DFT results

With DFT-r2SCAN, we obtain for NaLi2Sc6Nb3N12 (Fmm2, #42) an excess enthalpy over a mechanical mixture of Fmm2 LiSc2NbN4 and Fmm2 NaSc2NbN4 of -0.067 meV per atom.